| crystal | case | method | result |
|---|---|---|---|
| Ru(C10H12N2O8)(OH)²⁻ (aq) | octahedral, doublet, ligand bound by 2 amine N and 3 carboxyl O; ligand, in any protonation state: ethylenediaminetetraacetate | ωB97M-V/SMD//B3LYP-D4 with no outer waters | partial charge on Ru from IAO population analysis 1.22 e; intrinsic atomic orbital charge on the ethylenediaminetetraacetate ligand -2.65 e; IAO partial charge of the OH ligand -0.56 e; net atomic charge of the most positive H from IAO population analysis 0.374 e; Ru atomic spin density 0.88 |
| [RuO2(C6H6O7)(H2O)]⁰(aq) | trigonal bipyramidal, triplet, ligand bound by 1 alcohol O and 1 carboxyl O, protonated at carboxyl O ×2; ligand, in any protonation state: citrate | ωB97M-V/SMD//B3LYP-D4 with no outer waters | partial charge on Ru from IAO population analysis 1.76 e; net IAO charge of the citrate ligand -0.96 e; ⟨q_IAO(O_oxo)⟩ -0.51 e; net IAO charge on the coordinated water molecule 0.22 e; net atomic charge of the most positive H from IAO population analysis 0.454 e; Ru atomic spin density 0.88 |
| [Ru(NO3)(OH)3(H2O)2]⁰(aq) | octahedral, triplet, ligand bound by 1 O; ligand, in any protonation state: nitrate | ωB97M-V/SMD//B3LYP-D4 with no outer waters | partial charge on Ru from IAO population analysis 1.64 e; IAO charge on the NO3 ligand -0.72 e; mean IAO charge of the hydroxo ligands -0.42 e; IAO charge per coordinated H2O (avg.) 0.16 e; net atomic charge of the most positive H from IAO population analysis 0.447 e; Ru atomic spin density 1.59 |